First-principles data

With r2SCAN+rVV10, we obtain for SrHgCl4 (space group I41/a) a volume per atom of 27.1 Å^3/atom. With HSE06+D3, we obtain for HgH2PO4 (space group P21/c) a calculated Eg of 4.74 eV. Calculations on NaBaIrH₆ (space group #216) with DD-r2SCANH with spin-orbit coupling yield a difference between the lowest direct and fundamental band gaps (E_dir − Eg) in DD-r2SCANH of 0.09 eV. With r2SCAN+rVV10, we obtain for CsK2OI (space group P63/mmc) a magnetization M of 0.00 μB per atom. Calculations on Na2PdSe2 (space group Cmcm) with r²SCAN yield a volumetric mass density of 4.46 g/cm3 and a cohesion energy of 3.21 eV/atom. Calculations on NaTl₂ScI₆ (space group #225) with HSE06 yield a calculated Eg of 3.23 eV. With r²SCAN, we obtain for LiAgSe (space group #216) a total (electronic + ionic) dielectric constant used for polaron modeling of 14.0. Calculations on LiZn₃ (space group #63) with r²SCAN yield a volume per atom of 14.0 Å^3/atom. Calculations on BaZnPb3 (space group Pm-3m) with r²SCAN yield a solar absorption efficiency of a flat surface of 30 %, a Q_LSP (−ε′/ε″) at 532 nm of 0.71, a reflectance (532 nm) of 65 %, a visible light transmission (VLT) at 10 nm film thickness of 25 % and a variation of reflectance R with polarisation at 532 nm of 0 points. With r2SCAN+rVV10, we obtain for Sr₂SnSeS₃ (space group #40) a heat of formation of -1.62 eV/atom. Calculations on Rb₂Zr₂O₅ (space group #12) with r²SCAN yield a conduction-band effective mass of 0.51 mₑ. With HSE06, we obtain for β-VO(PO4) (space group Pnma) a calculated Eg of 3.42 eV. Calculations on rock salt PaAs (wavelength: 633, thickness: 10) with r2SCAN, from the optical spectrum yield a Drude plasma frequency of 2.61 eV. With PBEsol, we obtain for HfBeSi (space group #194) a heat of formation of -0.70 eV/atom. With a learned potential, quasi-harmonic to first order, on a structure that the potential relaxed and DFT didn't, we obtain for Ni2HgIn (space group Fm-3m) a linear thermal expansion coefficient αc at 300 K calculated with a machine learning interatomic potential of 16.6 10⁻⁶/K. With r²SCAN, we obtain for K2ZrTeO6 (space group Fm-3m) an electron density-of-states effective mass of 0.86 mₑ, an electron effective mass in the lightest direction of 0.42 mₑ, an effective electron mass mn* in the direction of largest mass of 0.42 mₑ, a CB to CB+1 separation ΔE at the CBM k-point of 1.99 eV, a density of states effective mass of holes mdh of 7.71 mₑ and a minimum eigenvalue of the hole effective-mass tensor of 2.00 mₑ.